1. ordered AlP$_{0.75}$As$_{0.25}$ (space group Amm2), +2% biaxial strain in the (001) plane: DFT (PBE) static relative permittivity 10.9
2. ZnB4Sn (space group Pmmm): TPSS (remark: doubtful: it includes the strain energy of another functional's geometry) E$_{form}$ 0.46 eV/atom
3. tin mercury nitride Sn$_2$HgN$_2$ (space group P4mm): DFT (PBE) density of states within about 0.2 eV of the Fermi energy 0.321 states/eV per atom
4. silver indium antimonide Ag$_3$In$_4$Sb (space group Pm): DFT (PBEsol) length of lattice vector a 5.387 angstrom, b 4.550 angstrom, length of lattice vector c 7.335 angstrom, mass density 8.379 g/cm3, mean nearest-neighbour distance 2.866 angstrom, conventional-cell β 94.31 deg
5. ordered Mg$_{0.5}$Zn$_{0.5}$Se$_{0.5}$Te$_{0.5}$ (space group Pmm2), +1% biaxial strain in the (001) plane: PET-OMat-S (machine-learned potential) average volume per atom 28.8 Å³ per atom
6. ordered KCl$_{0.75}$Br$_{0.25}$ (space group R$\bar{3}$m), +3% biaxial strain in the (0001) plane: PBE+D3 average volume per atom 35.0 Å³ per atom
7. InGa2AlO6 (space group R3), +0.5% uniaxial strain along [0001]: DFT (PBEsol) strain energy 0.160 meV per atom, stress along the uniaxial loading direction (positive for tension) 1.271 GPa
8. Ge5Si11 (space group Pm), +1% biaxial strain in the (010) plane: DFT (PBE) calculated energy band gap 0.19 eV